{"formula": "K2N3Br", "sg": "#127", "xc": "GGA-PBEsol", "bulk modulus K [GPa]": 20}